First-principles data

Q: What does MS0 give for In4P3As [P3m1, trigonal]?
A: The formation enthalpy is -0.24 eV/atom.

Q: What does vdW-DF give for In4AsSb3 [P3m1, trigonal]?
A: The formation enthalpy is -0.15 eV/atom.

Task: estimate the vdW-DF-cx result for SnCd2SiAs4 [I-42m, tetragonal] (remark: doubtful: it includes the strain energy of another functional's geometry).
Answer: formation enthalpy -0.02 eV/atom

Q: What does SevenNet-l3i5 (machine-learned potential) give for Ta3TeS [Cmcm, orthorhombic] (remark: doubtful: it includes the strain energy of another functional's geometry)?
A: The formation enthalpy is -0.51 eV/atom.